First-principles data

## In3NAs2 (space group Imm2)
r2SCAN+D3(BJ) results
computed VBM–CBM gap: 0.00 eV